First-principles data

rev-vdW-DF2 run on RuNi3Al4 (space group P4/mmm) finished: volume = 12.3 Å³/atom